r²SCAN gives nickel beryllide(310) (Pm-3m, #221) (no spin) a work function of 4.38 eV.
r²SCAN gives a neutral vacancy on the O sublattice (V_O) in NaIrO₂ (R-3m, #166) (O-rich) a formation energy of 3.18 eV.